First-principles data

crystal; symmetry; theory; distance to the next valence band [eV]
VRb₂O₂F₃; Pnma, No. 62; DFT-r2SCAN; 0.00
TaCu₃Te₃Se; R3m, No. 160; r2SCAN+rVV10; 0.13
CH₃Cl; Cmc2₁, No. 36; r2SCAN+rVV10; 0.00
Sn₂K₂Se₅; C2/c, No. 15; r2SCAN+rVV10; 0.06
Ba₇H₁₂Br₂; P6̄, No. 174; DFT-r2SCAN; 0.00
MnMg₃H₇; P6₃/mmc, No. 194; DFT-r2SCAN; 0.00
C16H15NO2; P-1; r2SCAN+rVV10; 0.07
AgLi₂SbBr₆; R3, No. 146; r2SCAN+rVV10; 0.49